Computed values

[HSE06] V_O + 2H defect close to the β-Ga2O3(-201)/amorphous Al2O3 interface, 3.1 Å into the a-Al2O3 from interface 1 (remark: one site in one model; a metastable level; its depth differs with its charge; this method missed its lab check): (+3/+2) defect level above E_V of β-Ga2O3 = 1.06 eV
[r2SCAN] amorphous indium gallium zinc oxide with an atomic ratio of In:Ga:Zn = 1:1:4, Zn atom (bonded to 4 O; 3.88 Å from the defect) at interstitial H (charge +1; as a hydroxyl; nearest metals Zn at 2.4 Å, Ga at 2.4 Å, Zn at 2.6 Å, In at 2.7 Å and Ga at 2.8 Å) (remark: such values missed their lab check; a learned potential made the glass; includes a lasting rearrangement of the glass): QCC C_Q for Zn-67 = -16.8 MHz, asymmetry parameter η of the electric field gradient tensor = 0.30
[rev-vdW-DF2] SiH3OCH3 adsorbed on Si-terminated ZrSi2(021) (axes c < a < b): shortest interfacial O–Si bond, adsorbate O to surface Si = 1.84 angstrom, shortest adsorbate-surface Si-Si bond length = 2.37 angstrom, shortest interfacial Si–Zr bond, adsorbate Si to surface Zr = 2.90 angstrom, shortest interfacial H–Zr bond, adsorbate H to surface Zr = 2.05 angstrom, C–H bond distance in the adsorbate = 1.10 angstrom, C–O bond distance in the adsorbate = 1.45 angstrom
[ωB97M-V//ωB97X-D3(BJ)] the gas-phase dissociation P(NH2)(OtBu)2⁻ (in loosely held pieces) → P(OtBu)2⁻ + NH2 (remark: not checked against measurements; the ion is at best metastable): dissociation energy at 0 K = 2.75 eV
[ωB97M-V//r²SCAN+rVV10] (01-12) facet of InF3, ligand transfer F* + HCOOH → HCOO* + HF, which hands HCOO to a top In atom (originally bonded to 6 F), lateral cell area of 1.17 nm² (remark: not checked against measurements): E_ads of the reactant prior to reaction (more negative = stronger binding) = -1.10 eV, energy of reaction from the isolated reactants to the adsorbed products, without desorption = -0.36 eV, ΔE_r between separated reactants and separated products, surface in its lowest-lying structure found = -0.65 eV
[harmonic transition-state theory on rev-vdW-DF2] CH3OH* → CH2OH* + H* on Mo(321) already carrying 3.0 × 10¹⁴ (CH3)3CN/cm², simulation cell of 1.67 nm² in the surface plane (remark: this method missed its lab check on clean surfaces' barriers; the layer has a lower arrangement that the search missed; the layer rearranges into a higher form than its reference, and a lower one may exist; the search may have missed a lower arrangement of the layer; any barrier to entering the layer is left out): log10 of the reactive sticking probability at 300 °C, assuming no blocking by the layer = -3.2
[r2SCAN] amorphous In-Ga oxide (In:Ga = 1:1), In atom (bonded to 4 O at 2.04 to 2.11 Å), defect-free, quenched sample 7 (remark: such values missed their lab check, which had only other elements; a learned potential made the glass): ¹¹⁵In nuclear quadrupole coupling constant (C_Q) = -322 MHz, asymmetry parameter η of the electric field gradient tensor = 0.46
[LAK on r²SCAN geometries] GaP (F-43m) with Ge replacing 3.12% of the P atoms (7.7×10²⁰ cm⁻³), periodically doped with neutral impurities, r2SCAN cell parameters from before doping, excluding SOC (remark: not checked against measurements): band-unfolding weight on the Fermi surface = 68 %, Ge band character at E_F = 13 %, wavefunction weight of the undoped band on the replaced atom at k_F = 2.3 %
[binary-encounter-Bethe (BEB) theory on G0W0 levels//ωB97X-D3(BJ)] gaseous Sb(CF3), name: (trifluoromethyl)antimony (remark: not checked against measurements): total ionisation cross section σ_ion for 10 eV electrons = 0.163 Å², total ionisation cross section σ_ion for 12 eV electrons = 0.724 Å², total ionisation cross section σ_ion for 15 eV electrons = 1.59 Å², total ionisation cross section σ_ion for 20 eV electrons = 3.21 Å², total ionisation cross section σ_ion for 30 eV electrons = 5.98 Å², total ionisation cross section σ_ion for 50 eV electrons = 8.41 Å²
[TASK on r²SCAN geometries] AlP (F-43m) with S replacing 3.12% of the P atoms (7.6×10²⁰ cm⁻³), periodically doped with neutral impurities, r2SCAN cell parameters from before doping, excluding SOC (remark: not checked against measurements): valence-band shift ΔE_v relative to the undoped crystal, aligned at the host cores = -0.060 eV, unfolded spectral weight of the valence band maximum = 97 %, fraction of the valence band edge state on sulfur = 0.8 %, ΔE_CBM (doped minus undoped, host cores aligned) = -0.074 eV, band-unfolding weight of the CBM state = 99 %, percentage contribution of sulfur to the conduction band minimum (CBM) = 2.1 %
[rev-vdW-DF2] the reaction Ti(CH3)Cl3* + AlI2* → Ti(CH3)Cl2* + AlClI2* on Al-terminated Al3Ti(110) (remark: this method missed its lab check): barrier height from the separately adsorbed reactants = 0.45 eV
[HSE06 on r²SCAN geometries] amorphous indium-zinc oxide (1:3 In:Zn), O atom (bonded to 3 In and 1 Zn; 3.76 Å from the defect) at an O vacancy holding one H (charge -1; as H on metal; the missing O was bonded to 1 In and 3 Zn; nearest metals Zn at 1.3 Å, In at 2.0 Å, Zn at 2.1 Å, Zn at 2.3 Å and Zn at 3.1 Å) (remark: such values missed their lab check; a learned potential made the glass; it may ionize in a larger cell; metals trap two of the electrons, and in HSE06 such forms are almost never as stable as charge +1): electric quadrupole coupling constant C_Q of the O-17 nucleus = 1.79 MHz